DFT results

We ran HSE06 hybrid DFT on Al3TaTi2 (space group P2/m) and found that its atomic volume is 16.2 Å3/atom.